1. MgTi2Ir (Fm-3m), on the lattice of MgSc2Ir: r²SCAN+SOC near-Fermi-level density of states (DOS, window half-width ≈ 0.2 eV) 1.196 states/eV per atom, ⟨v$_F$⟩ 1.799 10⁵ m/s
2. LiCu3TiTe4 (P-43m): HSE calculated min. direct gap 2.079 eV, reciprocal of the direction-averaged inverse hole effective mass 0.437 m_e, Voigt–Reuss–Hill shear modulus 15.45 GPa, E$_{Hill}$ 40.60 GPa, C11 57.83 GPa, C12 25.70 GPa
3. silver strontium lanthanum selenide (AgSr$_2$LaSe$_4$) (P2/m, monoclinic): r²SCAN ε$_∞$ (isotropic average) 5.902, static refractive index n(0) averaged over directions 2.429
4. Ta2RuRh (Fm-3m): GGA-PBEsol near-Fermi-level density of states (DOS, window half-width ≈ 0.2 eV) 1.458 states/eV per atom, ⟨v$_F$⟩ 3.295 10⁵ m/s, direction-averaged ω$_p$ 6.064 eV, direction-averaged ρλ 5.376 10⁻¹⁶ Ω m²